DFT results

We ran Quantum ESPRESSO (PBE, charged gate) on H|Si2|CH3 at −3% strain with 16.5×10¹² holes per cm² and found that its applied gate bias is -1.19 V and its CET is 1.70 nm. When H|Si1Ge1|H with 15×10¹² holes per cm² is calculated with DFT (r2SCAN), the applied gate bias is -1.38 V and the CET is 1.78 nm.